DFT results

Mg4Sn2S3Te3 (space group P3m1) by r²SCAN => E_f -0.91 eV atom⁻¹
Sc6SiC2I6 (space group C2/m, no. 12) by r2SCAN+D3(BJ) => E_f -1.27 eV atom⁻¹
Ni4Ru3Hf2 (space group C2/m, no. 12) by r²SCAN (remark: doubtful: it includes the strain energy of another functional's geometry) => E_f -0.26 eV atom⁻¹
Ti4CaBa3O10 (space group I4/mmm, no. 139) by r²SCAN => E_f -3.11 eV atom⁻¹